rev-vdW-DF2 predicts that a two-dimensional (2D) nanosheet of SnPtS4 (No. 12) (3 layers) has a calculated energy band gap of 0.9 eV.
RPBE predicts that the TiGeSi (010) surface (No. 43) (8.6 Å film) (remark: doubtful: it includes the strain energy of another functional's geometry) has a surface energy per unit area of 1.5 J/m².
PBE+D3 predicts that the CaGa2P2 (11-20) surface (No. 194) (7.7 Å film) (remark: doubtful: the gap is so narrow that the bands may be crossed or inverted) has a calculated energy band gap of 0.1 eV.
PBEsol gives Ru_P^× (next to 6 Ru and 3 Zr) in ZrRuP (No. 157) (27-atom cell) a DOS within ~0.4 eV of E_F of 0.505 states/eV per atom.
PBE predicts that the TiNbSi4 (010) surface (No. 38) (7.1 Å film) has a surface energy per unit area of 1.8 J/m².
SevenNet-l3i5 (machine-learned potential) gives Cr2AlAs (No. 4) (remark: without LO-TO splitting) a top zone-centre optical mode of 363 1/cm.
PET-OMat-S (machine-learned potential) predicts that TiCo6Si2Ge4 (No. 187) has a transverse sound velocity v_t of the polycrystalline aggregate of 3.754 km s⁻¹ and a Debye temperature from elastic constants of 534.0 K.
PW91 gives the (001) surface of clausthalite (PbSe) (18.3 Å film) a surface energy per unit area of 0.2 J/m².
r2SCAN gives the BiSeI (010) surface (No. 62) (8.4 Å film) an E_vac − E_VBM of 6.0 eV. Experimentally, BiSeI (Pnma) has an ionisation energy of 6.3 eV (approximate; BiOI contamination observed on sample surface).
PBE gives CoAgCu (P21/m) a magnetic moment per atom of 0.6 μB/atom.
SevenNet-l3i5 (machine-learned potential) gives a neutral O vacancy in α-cristobalite SiO2 (P41212) (24-atom cell, O-rich) an E_form of 5.3 eV.
PBE predicts that the TaVO5 (100) surface (No. 31) (3.8 Å film) has an E_vac − E_VBM of 6.9 eV.
r2SCAN predicts that ZrTa3Si2Ge2 (Fmmm) (remark: doubtful: it includes the strain energy of another functional's geometry) has an excess enthalpy over a mechanical mixture of Pmmm Zr2SiGe and Pmmm Ta2SiGe of 12.80 meV atom⁻¹.
HSEsol gives the zincblende HgTe (110) surface (4.7 Å film) an E_vac − E_VBM of 5.6 eV. Measurements on HgTe (F-43m) find an ionisation energy of 5.5 eV (photoelectric threshold).
PBE+D4 predicts that Si_As in In3P2As (No. 44) (11.1% Si) (remark: doubtful) has a M_tot per cell of 0.221 μB and a maximum spin magnetic moment on a single atom of 0.060 μB.
optB88-vdW gives V_Mo^× in hexagonal MoSi2 (27-atom cell, Mo-rich) (remark: doubtful: it includes the strain energy of another functional's geometry) an E_form of 2.6 eV.
PBEsol predicts that a (0001) surface slab of Ti3Pb (about 10 Å thick, with Sn for the outermost Pb) has a DOS within ~0.2 eV of E_F of 1.268 states/eV per atom, a spin polarisation of the electronic states near the Fermi level of -3.85 % and a maximum spin magnetic moment on a single atom of 0.427 μB.
rVV10 gives Re_Mo (site 1 of 3) in ordered W0.25Mo0.75STe (No. 156) (1 in 9) (remark: doubtful: the moment doesn't fit the electron count, so bands are partly filled on this k-mesh) a M_tot per cell of 0.629 μB and a maximum spin magnetic moment on a single atom of 0.172 μB.
PBE gives O_i^× in Au (27-atom cell) (remark: doubtful) a DOS within ~0.4 eV of E_F of 0.341 states/eV per atom.
LDA predicts that a two-dimensional (2D) nanosheet of TiVTe4 (No. 10) (1 layer) has a DOS within ~0.2 eV of E_F of 0.655 states/eV per atom, a spin polarisation of the electronic states near the Fermi level of 31.39 % and a maximum spin magnetic moment on a single atom of 0.994 μB.
rev-vdW-DF2 gives Fe_Cr in CrSiTe3 (No. 148) (1 in 6) a M_tot per cell of 16 μB and a maximum spin magnetic moment on a single atom of 3.022 μB.
PBE+D3(BJ) predicts that ordered Cd0.75Hg0.25Se0.75S0.25 (No. 6) (remark: doubtful: it includes the strain energy of another functional's geometry) has an excess enthalpy over a mechanical mixture of Pm Cd3HgSe4 and Pm Cd3HgS4 of -0.925 meV atom⁻¹.
MACE-MPA-0 (machine-learned potential) gives CaMgSiCO6 (R3) a bulk modulus K of 77 GPa.
PET-OMAD-S (machine-learned potential) predicts that Li_i^× in PbSiC2 (No. 160) (under -1% of biaxial strain in the (0001) plane (on the ordered crystal's own axes), 28-atom cell, from the pure elements) has an E_form of -0.1 eV.